DFT results

compound & case & theory & remark & result \\
\hline
CH2CHCH2 on N/Ti-terminated TiN(100) & - & optB88-vdW//rev-vdW-DF2 & the same calculation in rev-vdW-DF2 missed its lab check & formation energy w.r.t. CH4(g) + H2(g) 2.32 eV \\
chemisorbed H atom on acac-modified Ir(211) (ligand density 2.2 nm⁻²) & 1.82 nm² cell, acac: acetylacetonate & rev-vdW-DF2 & this method missed its lab check on clean surfaces & ΔEf (vs. H2(g)) -0.47 eV \\
SiHI2 on NiSi2(111) with Si termination and an Ni precoverage of 15.6 per nm² & surface cell area 1.15 nm² & rev-vdW-DF2 & this method missed its lab check on clean surfaces & reaction energy to form it from the gases HI, SiH4 and H2 -3.97 eV; adsorption energy penalty vs. the clean surface (positive = weaker binding) -1.50 eV \\
NiCl adsorbed on (110)-oriented, Al/Ni-terminated NiAl after prior adsorption of 3.2 CH3CH(CH2)CH3 per nm² & surface cell area 0.94 nm² & optB88-vdW//rev-vdW-DF2 & the same calculation in rev-vdW-DF2 missed its lab check on clean surfaces & formation energy relative to Ni(s), HCl(g) and H2(g) -0.81 eV; adsorption energy penalty vs. the clean surface (positive = weaker binding) -0.22 eV \\
interstitial hydrogen in amorphous indium tin oxide (In:Sn = 1:1) & site-averaged, EF at the CBM, relative to ½H2 & HSE06 (relaxed in HSE06) & a learned potential made the glass; not checked against measurements; some of its traps are shallow in r2SCAN, and may ionise in a larger cell & E_f (q = -1) 0.53 eV \\
N on O's site near the interface of amorphous SiO2 on amorphous InGaZnO4 & 6.5 Å into the amorphous InGaZnO4 from interface 1, at a site bonded to 1 Ga + 1 In + 1 Zn, Fermi level at the VBM of amorphous InGaZnO4, against N2 molecules and O2 molecules & r2SCAN & one site in one model; includes a wider rearrangement of the stack; not converged with the cell's size; an unsure charge correction; not checked against measurements & E_f (q = +4) -0.63 eV; E_f (q = +3) 1.04 eV \\
an O vacancy near the interface of SiO2 on Si(111) & 2.4 Å into the amorphous SiO2 from interface 1, at a site bonded to 2 Si, Fermi level at the VBM of Si, against O2 molecules & HSE06 & one site in one model; its rebonding leaves an atom further out short of a bond; not checked against measurements & E_f (q = +2) 6.05 eV \\
O_i near the SiO2/Si-strained Si0.5Ge0.5(001) interface & 0.9 Å into the Si0.5Ge0.5 from interface 2, bonded to 2 Si at charge 0, bonded to 2 Si at charge -2, Fermi level at the VBM of Si0.5Ge0.5, against O2 molecules & r2SCAN & one site in one model; its depth differs with its charge; not checked against measurements & E_f (q = -2) 0.11 eV \\
interstitial hydrogen in amorphous indium silicon oxide (In:Si = 14:1) & site-averaged, EF at the CBM, relative to ½H2 & HSE06 (relaxed in HSE06) & a learned potential made the glass; not checked against measurements; some of its traps are shallow in r2SCAN, and may ionise in a larger cell & E_f (q = -1) 1.13 eV \\
NH2NH on Ru(0001) with 11.8 preadsorbed F atoms per nm² & surface cell area 1.02 nm² & optB88-vdW//rev-vdW-DF2 & the same calculation in rev-vdW-DF2 missed its lab check on clean surfaces & formation energy w.r.t. NH3(g) + H2(g) -0.01 eV; adsorption energy penalty vs. the clean surface (positive = weaker binding) -0.08 eV \\
N_O defect near the interface between amorphous HfO2 and the amorphous InGaZn4O7 beneath it & 5.5 Å into the amorphous HfO2 from interface 2, at a site bonded to 4 Hf, Fermi level at the VBM of amorphous InGaZn4O7, against N2 molecules and O2 molecules & HISS & one site in one model; not checked against measurements & E_f (q = 0) 5.82 eV; E_f (q = -1) 7.96 eV \\
SiH3 adsorbed at 4.8 CH3 nm⁻² precoverage on the Si-terminated tetragonal WSi2(112) surface & surface cell area 1.24 nm² & r²SCAN+rVV10//rev-vdW-DF2 & the same calculation in rev-vdW-DF2 missed its lab check on clean surfaces & formation energy w.r.t. SiH4(g) + H2(g) -0.17 eV \\
Zr(MeCp)(CH3) adsorbed on Al-terminated D023-ZrAl3(110) & - & optB88-vdW//rev-vdW-DF2 & the same calculation in rev-vdW-DF2 missed its lab check & formation energy relative to Zr(s), CH4(g) and H2(g) 4.20 eV \\
germanium monovacancy near the interface of GeO2 with the (001) face of germanium & 0.9 Å into the Ge from interface 1, at a site bonded to 2 Ge + 2 O, Fermi level at the VBM of Ge, against Ge & HSE06 & one site in one model; the defect moves or rebonds away from this site; includes a wider rearrangement of the stack; not converged with the cell's size; not checked against measurements & E_f (q = 0) 1.28 eV \\
V_Ge near the interface of HfO2 over SiO2 on Si0.75Ge0.25(001) biaxially strained to Si & 1.7 Å into the Si0.75Ge0.25 from interface 4, the lower (001) face of Si0.75Ge0.25 against SiO2, at a site bonded to 4 Si, Fermi level at the VBM of Si0.75Ge0.25, against Ge & r2SCAN & one site in one model; the defect moves or rebonds away from this site; not checked against measurements & E_f (q = +1) 2.25 eV; E_f (q = -2) 3.05 eV \\
OOH on CO-precovered Rh(111) (9.9 CO/nm²) & surface cell area 1.01 nm² & optB88-vdW//rev-vdW-DF2 & the same calculation in rev-vdW-DF2 missed its lab check on clean surfaces; an adsorbed state may be short-lived & formation energy w.r.t. H2O(g) + H2(g) 3.32 eV \\